DFT results

Compound  System  Method  Result
first intermediate in the aqueous cleavage of the Si-Si bond of SiH(OSiH3)(SiH3)-SiH3 (a cluster model of silicon's native oxide) by OH⁻ with N(CH3)4⁺  3 further explicit waters, etchant at 1 mol/L, its parts already together, associative path; at this point: adduct  ωB97M-V/SMD//B3LYP-D4  Wiberg bond order between the central Si and the leaving Si 0.94; IAO charge on the central Si atom 0.71 e; partial charge on the leaving silicon from intrinsic atomic orbital analysis 0.32 e
second intermediate in the aqueous cleavage of the Si-Si bond of SiF3-SiH2PH2 (a cluster model of phosphorus-doped silicon) by F⁻  3 further explicit waters, etchant at 1 mol/L, associative path; at this point: adduct  ωB97M-V/SMD//B3LYP-D4  Wiberg bond order between the central Si and the leaving Si 0.81; IAO charge on the central Si atom 1.70 e; partial charge on the leaving silicon from intrinsic atomic orbital analysis 0.21 e; Si-O WBO (newly formed bond) 0.34
first intermediate of Si-Si bond rupture in the silicon model cluster Si(OH)$_{3}$-Si(SiH$_{3}$)$_{3}$ by F⁻ in water  3 further explicit waters, etchant at 1 mol/L, associative path; at this point: adduct  ωB97M-V/SMD//B3LYP-D4  Wiberg bond order between the central Si and the leaving Si 0.81; IAO charge on the central Si atom 1.61 e; partial charge on the leaving silicon from intrinsic atomic orbital analysis -0.28 e; Si-F WBO (newly formed bond) 0.44